Computed values

Calculations on Sr2Au2O7 in Imma with HSE06 yield a theoretical minimum direct band gap of 1.17 eV.
Calculations on Mg3SnO2(PO4)2 in P21/c with r²SCAN+rVV10 yield a calculated density of 3.74 g/cm³, a decomposition energy (negative if stable) of 55 meV/atom and a cohesive energy Ec of 5.45 eV/atom.